First-principles data

- gas-phase reaction PMe2(iBu) → PMe2 + iBu: PBE0-D3(BJ) P-C distance to the leaving ligand in the reactant 1.849 Å, total Wiberg-Mayer bond order to the leaving ligand 0.96, relaxed force constant of the bond that breaks 277 N/m, Bader charge on the leaving ligand in the reactant -0.49 e, electronic dissociation energy to unrelaxed fragments 340 kJ/mol
- gas-phase reaction P(nPr)3 → P(nPr)2 + nPr: PBE0-D3(BJ) P-C distance to the leaving ligand in the reactant 1.852 Å, total Wiberg-Mayer bond order to the leaving ligand 0.96, relaxed force constant of the bond that breaks 271 N/m, Bader charge on the leaving ligand in the reactant -0.49 e, electronic dissociation energy to unrelaxed fragments 342 kJ/mol